Mg4Pt2Ag3 (C2/m); DFT-r2SCAN; mean Bader basin volume (Mg) 5.7 Å³; mean Bader basin volume (Pt) 30.4 Å³; mean Bader basin volume (Ag) 22.5 Å³
ErPtSn (P-62m); DFT-r2SCAN; permittivity at 633 nm (ε1) 4.1; permittivity at 633 nm (ε2) 23
Cs2SnF6 (P-3m1); r²SCAN shifted to the HSE06 gap; refractive index at long wavelengths 1.49; electronic permittivity 2.21; refractive index at 589 nm 1.50; birefringence at long wavelengths 0.012; birefringence at 589 nm 0.013; Abbe number 88
PmLuSe3 (Cmcm); r²SCAN+rVV10 (remark: 4f levels left out); energy above hull 0.0 meV/atom; density 7.26 g/cm³
RbAg4Cl7 (Immm); r²SCAN+rVV10; unscreened plasma energy of free electrons 2.67 eV; least unscreened plasma energy over polarisations 0.22 eV; lowest plasmon 1.98 eV; width of clear window above plasmon 2.93 eV; plasmonic quality −ε1/ε2 at 633 nm 0.01; sunlight absorbed by an opaque piece 58 %
Na₂MnGeSe₄ (I4̄, #82); r²SCAN+rVV10; electron mass (in the ab plane) 1.3 m_e; electron mass (along c) 1.8 m_e
CaScB₄ (P6/mmm, #191); DFT-r2SCAN; interband ε2 (0.5 eV) 1.7; interband ε2 (0.75 eV) 20; interband ε2 (1 eV) 21; interband ε2 (1.25 eV) 9.8; interband ε2 (1.5 eV) 7.3; interband ε2 (2 eV) 7.0
filled skutterudite SrRu₄P₁₂; DFT-r2SCAN (remark: metallic, and in good metals electrons carry most of the heat); bulk over shear modulus 1.64; longitudinal sound speed 7.46 km/s; transverse sound speed 4.32 km/s; mean sound speed 4.80 km/s; Debye temperature 572 K; minimum lattice thermal conductivity 1.4 W/(m K)
Fe3Co3Si2 (Pmmm); DFT-r2SCAN; plasma frequency 4.16 eV; rms Fermi velocity 5.21 ×10⁵ m/s; resistivity times mean free path 16.6 ×10⁻¹⁶ Ω m²; lowest plasma frequency 4.02 eV; highest plasma frequency 4.31 eV; resistivity times mean free path along best axis 15.9 ×10⁻¹⁶ Ω m²
YScPdAg (F4̄3m, #216); DFT-r2SCAN; colour CIELAB (L*) 76; colour CIELAB (a*) -6; colour CIELAB (b*) 33; colour CIELAB (C*) 33
CaS₂ (I4/mcm, #140); r²SCAN + spin-orbit coupling; valence spin splitting 0.00 meV; valence spin splitting coefficient α 0.00 eV Å; conduction spin splitting 0.00 meV; conduction spin splitting coefficient α 0.00 eV Å
ScNi₉Al₂ (P4/mmm, #123); DFT-r2SCAN; absorption of a small sphere in water (400 to 700 nm) 15 μm²/μm³; absorption of a small sphere in water (700 to 1350 nm) 3.3 μm²/μm³
NZP-type SrTi₄(PO₄)₆; DFT-r2SCAN; field gradient Vzz (Sr) -13.3 ×10²¹ V/m²; field gradient's asymmetry (Sr) 0.00; quadrupole coupling size (Sr) 97.8 MHz; highest NQR line (Sr) 16.3 MHz; field gradient Vzz (P) 0.85 ×10²¹ V/m²; field gradient's asymmetry (P) 0.29
cubic ye'elimite (Ca4Al6O12(SO4)) (I-43m); DFT-r2SCAN; quadrupole coupling size (Al) 5.72 MHz; highest NQR line (Al) 1.72 MHz; field gradient Vzz (S) 0.00 ×10²¹ V/m²
RbNa2LiCl4 (Cmcm); r²SCAN+rVV10; electrons per atom (filled shells, Rb 4p) 6.0; band centre from the valence band top (filled shells, Rb 4p) -8.42 eV; electrons per atom (filled shells, Cl 3p) 5.8; band centre from the valence band top (filled shells, Cl 3p) -0.89 eV
Ba2SrAl2Sn2 (Immm); DFT-r2SCAN; formation energy -0.62 eV per atom